First-principles data

With RPBE//r2SCAN+rVV10, we obtain for the removal of one surface atom as CO2(g) on initially bare diamond(100), with symmetric dimers (2×1), after adsorbing 7.9 O per nm² (1.01 nm² cell) (remark: not checked against measurements; a rebuilt layer, which a real surface needn't reach; an upper bound; its electronic state is in doubt; r2SCAN+rVV10's magnetism here may be an artefact) an E_rem, lowest value among the sites found, any ligands sourced from the surface of 2.28 eV.

Calculations on the reaction cyclo[C(CHCH2)CHCHCHCH]* + O* → cyclo[C(CHCH)CHCHCHCH]* + OH* on Ir(211) with r2SCAN+rVV10//rev-vdW-DF2 (remark: not checked against measurements) yield a ΔE of reaction with adsorbates at infinite separation of 0.30 eV.

Calculations on the band of the O-H stretch of OH bonded to Hf (one mode per cell) at the reacting site after the step Hf-O-H* + ZrCl4 → Hf-O-ZrCl3* + HCl (earlier: HfCl4 binds at O-H and loses Cl as HCl, then H2O replaces the grafted group's Cl with OH, releasing HCl (three times)) on Q³ α-cristobalite SiO2(101) surface (4.9 SiOH nm⁻²) (1.6 nm² cell) with DFT (PBEsol) (remark: such values missed their lab check in r2SCAN+rVV10; the product may have lower forms) yield a harmonic frequency of 3754 cm-1.

Calculations on Si-Si oxidation in the Si(SiH3)F2-SiH3 silicon cluster model by H2O2(aq) (3 further explicit waters, etchant at 1 mol/L, multistep oxidation) with LC-ωPBE-D3(BJ)/SMD//B3LYP-D4 (remark: this method missed its lab check) yield a free energy of activation ΔG_act (25 °C, max. rise from reactants or any prior minimum) of 79.6 kJ/mol and a log10 of the reaction rate per bond in 1/s from the Eyring equation at 25 °C with 1 M etchant of -1.1.